[DFT (PBEsol)] tetragonal Al₅Mn₂Sc (I4/mmm, #139), neutral v_Sc, supercell size: 32 atoms, reference: pure elements: energy of formation = 2.63 eV
[AM05] orthorhombic Ga₃Zn₄CuLa₂ (C222, #21), Ag_Zn (site 3 of 3), sublattice concentration 1/12 (remark: doubtful: it includes the strain energy of another functional's geometry): substitutional energy = 0.33 eV
[MACE-MPA-0 (machine-learned potential)] cubic Ni₄PtHf (F4̄3m, #216), Au_Pt, sublattice concentration 1/4: substitutional energy = 0.48 eV
[DFT (PBEsol)] orthorhombic FeSc₃C₃ (Cmcm, #63), neutral v_Fe, 28-site supercell: average outward displacement of the defect's nearest neighbors = 0.120 Å, greatest distance moved by any host atom = 0.174 Å